Calculated properties

| crystal | symmetry | case | functional | remark | result |
|---|---|---|---|---|---|
| Ni3Cu2Al5 | Cmmm | - | EAM (force field) | doubtful: it relaxed to a cell whose proportions differ from the given one's by over 8% | cell volume per atom 14.0 Å³/atom |
| HfRhAl | Pnma | Sn_Al center, on 1 of 8 sublattice sites | DFT (PBEsol) | - | energy of substitution 0.66 eV |
| Mn2Fe5Ni3 | P2/m | neutral v_Ni center (next to 8 Fe and 4 Ni), vs. pure elements, 40 atoms/cell | r2SCAN meta-GGA | - | energy of formation 1.96 eV |
| Y10Sn3As3 | P-62m | neutral v_As center, 32-atom simulation cell | HISS | - | near-Fermi-level density of states (DOS, window half-width ≈ 0.4 eV) 0.591 states/eV per atom |
| Eu2RuH6(110) surface | Fm-3m | film thickness 10.4 Å | r2SCAN meta-GGA | - | net magnetic moment μ 1.56 Bohr magnetons per atom |
| In4AlP3As2 | Cm | Si_As center, on 1 of 6 sublattice sites | PET-OMat-S (machine-learned potential) | - | energy of substitution 1.47 eV |
| Na6AsPS8 | Pm | - | DFT-LDA | doubtful | electron effective mass 0.65 mₑ |
| Ag2CuInS4(100) surface | I-4 | film thickness 5.6 Å | r2SCAN meta-GGA | - | CBM depth below vacuum 4.40 eV |
| La14InAl | P4/mmm | neutral Al_i center, vs. pure elements, 32 atoms/cell | r2SCAN meta-GGA | - | energy of formation -0.57 eV |
| TaNb5V2C4 | Pm | neutral V vacancy (site 1 of 2), 24-atom cell | DFT (PBEsol) | - | near-Fermi-level density of states (DOS, window half-width ≈ 0.4 eV) 0.551 states/eV per atom |
| CsYbS2 | R-3m | As_S center, on 1 of 14 sublattice sites | HSE06 hybrid DFT | 4f levels left out; 4f moments left out | calculated maximum gap around the Fermi energy 1.103 eV; calculated energy gap between occupied and unoccupied states 0.908 eV; M_tot per cell 1 μB; maximum spin magnetic moment on a single atom 0.335 μB |
| PtTeSe4 | P-1 | sheet, 1 layer | HSE06+BSE | - | lowest direct exciton binding energy 0.434 eV |
| AgIn4 | I4/mmm | - | HSE06 hybrid DFT | doubtful | near-Fermi-level density of states (DOS, window half-width ≈ 0.4 eV) 0.325 states/eV per atom |
| Ti3Ge | I4/mmm | Sn_Ge center, on 1 of 9 sublattice sites | DFT (PBEsol) | - | energy of substitution 0.57 eV |
| titanite-type CaGe2O5 | C2/c | S substituting for O (site 1 of 3), 1 in 20 | HSE06 hybrid DFT | - | calculated maximum gap around the Fermi energy 3.032 eV; calculated energy gap between occupied and unoccupied states 3.032 eV |
| TlCdBr3(001) surface | Pnma | film thickness 7.6 Å | r2SCAN meta-GGA | - | CBM depth below vacuum 2.89 eV |
| Pb3O4 | P4_2/mbc | Ag_Pb center (6-fold site), on 1 of 12 sublattice sites | r2SCAN meta-GGA | - | energy of substitution 3.90 eV |
| YScIn2N4 | P2_1/m | - | HSE06 hybrid DFT | - | calculated maximum gap around the Fermi energy 2.164 eV; calculated energy gap between occupied and unoccupied states 2.164 eV |
| LaYO3 | Pmn2_1 | - | HSE06 hybrid DFT | - | excess enthalpy over a mechanical mixture of Pnma Y2O3 and Pnma La2O3 37.72 meV atom⁻¹ |
| GeBi2S4 | R-3m | sheet, layer count 1 | r2SCAN+rVV10 | - | formation energy per atom -0.37 eV per atom |
| FePd6In | P4/mmm | Tl_In center, on 1 of 4 sublattice sites | DFT (PBEsol) | - | near-Fermi-level density of states (DOS, window half-width ≈ 0.4 eV) 0.795 states/eV per atom; spin polarization ratio near the Fermi energy -15.10 %; M_tot per cell 17.03 μB; maximum spin magnetic moment on a single atom 3.300 μB |
| chalcopyrite MgGeP2 | - | Sn_P center, on 1 of 16 sublattice sites | HSE06 hybrid DFT | doubtful: it includes the strain energy of another functional's geometry | energy of substitution 2.06 eV |
| Ta4W3 | R-3m | - | r2SCAN meta-GGA | - | cell length a 4.568 Å; unit-cell parameter c 19.66 Å |
| austenite (Fe) | - | Al_Fe center, on 1 of 27 sublattice sites | r2SCAN+rVV10 | - | energy of substitution -0.85 eV |